GdZn7TiV15O48 in P1 | r2SCAN (remark: the magnetic order is undecided) | magnetic moment 0.1 μB per atom
NbWCo2BC in Pmc21 | PBEsol | magnetic moment 0.0 μB per atom